First-principles data

Calculations on [Co(C5H7NO4)(H2O)3] dissolved in water (octahedral, quartet, ligand bound by 1 amine N and 2 carboxyl O; ligand, in any protonation state: L-glutamate) with ωB97M-V/SMD//B3LYP-D4 with no outer waters yield a smallest Wiberg index between cobalt and a coordinated carboxyl oxygen of 0.19, a highest Wiberg bond index for coordination of the ligand's carboxyl oxygen to cobalt of 0.20, a Wiberg bond order between cobalt and the ligand's amine nitrogen of 0.21, a min. Co–O(aqua) Wiberg bond order (WBO) of 0.13 and a largest Wiberg index between cobalt and any aqua ligand of 0.14.